Calculated properties

α-cristobalite SiO<sub>2</sub>(101) surface with 4.9 single silanol groups per nm², band of the bend of OH bonded to Si (mixed with the Si-O stretch of OH bonded to Si; motion of the slab's own bonds; the lower in wavenumber of 2 such; one mode per cell) at the reacting site before the step O-SiMe3* + SiCl4 → O-SiCl3* + SiMe3Cl (earlier: SiMe3(NMe2) binds at O-H and loses NMe2 as HNMe2), lateral cell size 1.6 nm² | HSE06-D3(BJ) (remark: not checked against measurements) | integrated IR absorption intensity per cell, polarised along the surface normal 0.7 km/mol
wurtzite GaN in P63mc, Al on Ga's site next to Cd on Ga's site, charge -1 | r²SCAN (remark: such values missed their lab check) | ΔE<sub>B</sub>(N 1s) w.r.t. perfect bulk (initial-state approx., 1 atom, 1.2 Å from defect center) -1.23 eV | N 1s core-electron binding energy shift ΔCEBE referenced to defect-free bulk (initial-state model, mean of 2 atoms at a distance of 2.5 Å from the defect centre) -0.50 eV | initial-state N 1s core-level binding-energy shift relative to the perfect crystal (single atom 2.7 Å from the defect center, lower value of the 2 inequivalent sites at that distance) -0.99 eV | initial-state N 1s core-level shift (CLS, binding-energy scale) from pristine bulk for one atom in the shell 2.7 Å from the defect center, higher in value of the shell's 2 site classes -0.93 eV | ΔE<sub>B</sub>(N 1s) w.r.t. perfect bulk (initial-state approx., 1 atom, 3.3 Å from defect center) -0.57 eV | ΔE<sub>B</sub>(N 1s) w.r.t. perfect bulk (initial-state approx., 1 atom, 3.6 Å from defect center) -0.96 eV
ordered Hf<sub>0.5</sub>Zr<sub>0.5</sub>O<sub>2</sub> in No. 7, substitutional S impurity at the O site, O site, 2 Hf + 1 Zr neighbours at a mean 2.11 Å, net moment 1 μB at charge +3 and 0 μB at charge +2, metastable form at charge +2 | DD-r2SCAN (remark: one charge is never the lowest (negative U); such values missed their lab check) | vertical emission energy for radiative capture of an electron by the defect in charge state +3 3.41 eV
BN in F-43m, C on N's site next to Si on B's site, charge +1, spin 1/2, about C3v symmetry, nucleus: C with 3 B at 1.56 to 1.57 Å and 1 Si at 1.74 Å, part of the defect and with the most spin | HSE06 (remark: probably depends on the cell's size) | principal ¹³C hyperfine coupling constant of smallest magnitude 42.4 MHz | ¹³C hyperfine principal value A<sub>2</sub> (intermediate in magnitude) 42.4 MHz | largest-magnitude principal value of the ¹³C hyperfine tensor 128 MHz | core-polarization contribution to the ¹³C isotropic hyperfine coupling constant -31.3 MHz
NiCl<sub>2</sub>(10-14) + 1 NiCl<sub>2</sub> unit, reaction Ni* + 2 Cl* + HNMe2(g) → NiCl(NMe2)(g) + HCl(g) at the added Ni atom (originally bonded to 4 Cl), lateral cell area of 1.44 nm² | RPBE//r2SCAN+rVV10 (remark: r2SCAN+rVV10 missed its lab check on which materials etch; its electronic state is in doubt) | net reaction energy per atom removed 0.86 eV
wurtzite AlN with Mg on 25% of the cation sites and Hf on 25% of the cation sites, with the dopants filling whole columns along c, stress-free, Al24Mg12Hf12N48 cell | PBEsol (remark: the same calculation in r2SCAN+rVV10 missed its lab check) | kt² 26.5 %
Rh(CO)<sub>2</sub>* → Rh(CO)* + CO* on the Al/Rh-terminated RhAl(110) surface with 11.9 preadsorbed Al atoms/nm², simulation cell of 1.01 nm² in the surface plane | harmonic transition-state theory on rev-vdW-DF2 (remark: this method missed its lab check on clean surfaces' barriers; the surface itself rearranges; the barrier may be too high, as the path starts above the reactants' lowest state) | log10 of the reverse rate constant in s⁻¹ at 300 °C, per site at unit coverages 3.8
gaseous Si(CF3)Cl2, name: dichloro(trifluoromethyl)silicon | binary-encounter-Bethe (BEB) theory on G0W0 levels//ωB97X-D3(BJ) (remark: not checked against measurements) | k<sub>iz</sub> (Maxwellian, T<sub>e</sub> = 2 eV) 1.7e-16 m³/s | k<sub>iz</sub> (Maxwellian, T<sub>e</sub> = 3 eV) 1.7e-15 m³/s | k<sub>iz</sub> (Maxwellian, T<sub>e</sub> = 5 eV) 1.3e-14 m³/s | k<sub>iz</sub> (Maxwellian, T<sub>e</sub> = 10 eV) 8.1e-14 m³/s
P transport along the coincidence interface of Rh(111) with α-Al<sub>2</sub>O<sub>3</sub>(0001), Al-terminated, periodic interface cell with 3:1 surface cells, 30° between the lattices, Al<sub>2</sub>O<sub>3</sub> strain -2.2% × -2.2% | RPBE (remark: the same calculation in r2SCAN missed its lab check; an idealized interface; the cell's two interfaces act on each other across the thin layer) | activation energy for diffusion along [-101] (including any defect formation energy) 1.27 eV | activation energy for diffusion along [1-21] (including any defect formation energy) 1.27 eV | minimum activation energy over directions, referenced to bulk diffusion -0.63 eV | activation enthalpy of s·δ·D<sub>gb</sub> relative to volume diffusion, lowest-energy direction -1.53 eV
Sb substituting for Ru in amorphous Ru<sub>50</sub>Ti<sub>50</sub>, averaged over sites | r²SCAN (remark: a learned potential made the glass) | net atomic charge of Sb from Bader analysis -0.71 e | atoms-in-molecules (AIM) volume of Sb 21.9 Å^3 | atomic magnetic moment of Sb 0 μ_B | nearest-neighbour distance from Sb 2.61 Å
interstitial Cl in amorphous Ga-Zn oxide (Ga:Zn = 5:1), at a site where it rests at charge -1 as a chloride ion, with Cl bonded to Zn at 2.24 Å, Zn at 2.45 Å, Fermi level at the conduction band minimum, against ½Cl2 | HISS (remark: a learned potential made the glass; not checked against measurements; one site in one model; includes a lasting rearrangement of the glass) | E<sub>f</sub> (q = -1) -1.80 eV
rutile TiO<sub>2</sub> in No. 136, substitutional Co impurity at the Ti site, charge +2, spin 3/2, about Cs symmetry, nucleus: Ti with 6 O at 1.82 to 2.17 Å, 2.17 Å from the atom with the most spin | r2SCAN on HSE06 geometries (remark: a lower, rearranged state exists) | spin-up minus spin-down electron count in the atom's Voronoi cell -0.029 electrons
amorphous InGaZnO4 (cooled at 3 K/ps), Zn atom (bonded to 4 O; 2.07 Å from the defect) at an O vacancy (charge +2; the missing O was bonded to 1 Ga and 2 Zn; nearest metals Zn at 2.1 Å, Ga at 2.1 Å, Zn at 2.9 Å, In at 2.9 Å and Ga at 3.1 Å) | r²SCAN (remark: such values missed their lab check; a learned potential made the glass; includes a lasting rearrangement of the glass) | ⁶⁷Zn quadrupolar coupling constant C_Q 17.4 MHz | electric-field-gradient (EFG) asymmetry η 0.71
reaction 1/2 W(s) + SiH4(g) → 1/2 WSi2(s) + 2 H2(g) | optB88-vdW//rev-vdW-DF2 (remark: not checked against measurements) | reaction energy (electronic) -0.47 eV | reaction free energy ΔG(T = 200 °C, p<sub>i</sub> = 1 bar for each gas) -0.96 eV | reaction free energy ΔG(T = 300 °C, p<sub>i</sub> = 1 bar for each gas) -1.05 eV | reaction free energy ΔG(T = 400 °C, p<sub>i</sub> = 1 bar for each gas) -1.15 eV
Co occupying Si sites at the (211) twin boundary of C11b MoSi<sub>2</sub>, solute concentration at the boundary of 1 atom/0.85 nm² | RPBE (remark: not checked against measurements) | effect of solute on work of separation, per solute atom, Rice-Wang (positive = cohesion-enhancing, negative = embrittling), ground-state solute site on either fracture surface 1.02 eV
gaseous B(OiPr), name: isopropoxoboron | binary-encounter-Bethe (BEB) theory on G0W0 levels//ωB97X-D3(BJ) (remark: not checked against measurements) | total EI cross section (70 eV) 11.6 Å² | total EI cross section (100 eV) 11.3 Å² | total EI cross section (200 eV) 9.10 Å² | total EI cross section (500 eV) 5.38 Å² | total EI cross section (1000 eV) 3.28 Å²
NH3 adsorbed on Ru(0001) precovered with 2.9 PF3 per nm², 1.02 nm² cell | RPBE//rev-vdW-DF2 (remark: the same calculation in rev-vdW-DF2 missed its lab check on clean surfaces) | adsorption energy, with more negative values meaning stronger binding -0.80 eV | change in adsorption energy relative to the clean surface (positive = weaker binding) -0.16 eV
Si2 Ti1 in No. 63, He interstitial migration, at the highest-energy transition state for diffusion along [001], He coordinated by 2 Ti and 4 Si | r²SCAN | q<sub>Bader</sub>(He) -0.16 e | QTAIM atomic basin volume of He 3.7 Å^3
rhombohedral LaAlO3 in R-3c, interstitial H next to interstitial H, charge +2, Ci symmetry, local vibrational mode: the highest of 5, shared by the defect's H and H | RPBE at r2SCAN's lattice | harmonic vibrational frequency 3288 1/cm
a free-standing (111) film of 6 cation layers cut from monoclinic (P21/c) HfO2, bare, doped with 1 Ti for Hf per 49 Å² cell, dopants in the second cation layer | PBEsol on r2SCAN+rVV10 geometries (remark: not checked against measurements) | dissolution energy of rutile TiO<sub>2</sub> with displaced host cations forming monoclinic HfO<sub>2</sub> 0.118 eV per Ti | ΔE<sub>vac</sub>(doped) − ΔE<sub>vac</sub>(undoped) with ΔE<sub>vac</sub> taken as dopant-side face minus far face 0.11 eV
defect complex of C_O and F near the interface of amorphous HfO<sub>2</sub> on amorphous InGaZnO<sub>4</sub>, d<sub>int</sub> = 0.9 Å (in a-InGaZnO<sub>4</sub>, from interface #1) | r²SCAN (remark: one site in one model; one charge is only metastable; the glass itself may hold the carrier; includes a wider rearrangement of the stack; an unsure charge correction; the same calculation in HSE06 missed its lab check) | +5/+3 CTL referenced to the VBM of amorphous InGaZnO<sub>4</sub> 2.21 eV
the reactant complex of the gas-phase ligand exchange SiH3N(CH3)2 + TiCl4 → SiH2ClN(CH3)2 + TiHCl3, singlet | PW6B95-D3(BJ)//ωB97X-D3(BJ) (remark: not checked against measurements) | enthalpy minus the summed enthalpies of the isolated reactants, all at 298 K -47.3 kJ/mol
bare monoclinic ZrO2(-111), surface O atom (bonded to 2 Zr, and to Si of the adsorbate; level with the adsorbate-free surface's top heavy atom) beside intact adsorbed SiH4, coverage 0.75 per nm² | PBEsol ΔSCF on r2SCAN+rVV10 geometries (remark: its lab check passed, but had no case like this; at best metastable, as a reacted form is lower) | BE(O 1s) relative to E<sub>vac</sub> of the surface prior to adsorption (single-line experimental calibration) 535.27 eV | O 1s CLS relative to the substrate component -0.07 eV
a-In–Ga–Zn–O with cation ratio In:Ga:Zn = 2:3:1, O atom (bonded to 2 In and 2 Ga; 2.64 Å from the defect) at an O vacancy (charge +2; the missing O was bonded to 4 In; nearest metals In at 2.0 Å, In at 2.3 Å, In at 2.3 Å, In at 2.4 Å and Ga at 3.8 Å) | r²SCAN (remark: not checked against measurements; a learned potential made the glass; includes a lasting rearrangement of the glass; without the cell's charged background, about 0.2 eV higher per unit of positive charge; with the core hole its sign may differ) | O 1s XPS binding energy shift (initial-state approximation) referenced to the mean of all O sites in the defect-free film 0.15 eV | initial-state O 1s core-level binding energy shift relative to the same atom in the defect-free structure 0.20 eV